Br/Ag(100) with 12.0 Br atoms nm⁻² adsorbed on the originally clean surface, 1.33 nm² cell | r2SCAN+rVV10 (remark: a rebuilt layer, which a real surface needn't reach; from a provisional projection) | ⟨ICOHP⟩ of intact Ag–Ag back bonds, before modification, surface Ag sites taking up 1 added Br: -0.60 eV | mean ICOHP of the intact Ag–Ag back bonds after modification, for surface Ag bonded to 1 added Br: -0.62 eV